Computed values

compound  space group  case  functional  result
C4H2N2Se4  P21/c  at 4.5 GPa  rVV10  electronic DOS in a window of about ±0.4 eV centered on the Fermi energy 0.294 states/eV per atom
orthorhombic AsGa6P5  No. 21  -  r2SCAN meta-GGA  reciprocal of the direction-averaged inverse hole effective mass 0.211 m0